First-principles data

Co8Ge (space group I4/mmm); DFT-r2SCAN; reflectance (450 nm) 59 %; reflectance (550 nm) 66 %; reflectance (633 nm) 68 %; reflectance (650 nm) 68 %